First-principles data

## WAl₅ (P6₃22)
LDA+SOC results
DOS within ~0.4 eV of E_F: 0.175 states/eV per atom

## La4Ti2Zn2BiAs3O4 (Fmm2)
r²SCAN results
atomic volume: 20 Å³ per atom

## ZrTi₄Se₁₀ (P-3m1), neutral interstitial Se, 45-atom cell
rMS-RPBEl results
DOS within ~0.4 eV of E_F: 0.286 states/eV per atom

## Zr₃Co₂Cu (P4/mmm), (110)-oriented surface, 4.5 Å film
EAM (force field) results
γ_surf: 2.0 J/m²

## MgTiCu₄In₂ (P4/mmm), substitutional Hf impurity at the Ti site, 1 in 4
HSE06 results
remark: doubtful: it includes the strain energy of another functional's geometry
substitution energy: -0.2 eV

## GeSi₂ (Pmna), neutral interstitial Ge, 24-atom cell, Si-rich
optB86b-vdW results
remark: doubtful: it includes the strain energy of another functional's geometry
defect formation enthalpy ΔH_f: 3.5 eV

## TiTaC₂ (I4₁/amd), substitutional N impurity at the C site, 1 in 16
HSE06 results
DOS within ~0.4 eV of E_F: 0.220 states/eV per atom

## ZrV₂Ge₂ (P4/mbm)
PET-OMat-S (machine-learned potential) results
Voigt–Reuss–Hill shear modulus: 74.87 GPa
VRH Young's modulus: 191.4 GPa
c11: 243.8 GPa
c12: 98.87 GPa
c13: 99.85 GPa
c33: 213.9 GPa